Simulation summary

Calculations on triclinic Ge1 Hf1 N8 Si4 (#1) with B3LYP (remark: doubtful: it includes the strain energy of another functional's geometry) yield an enthalpy of mixing ΔH_mix from the Cc end members GeSi2N4 and HfSi2N4 of 59.93 meV per atom.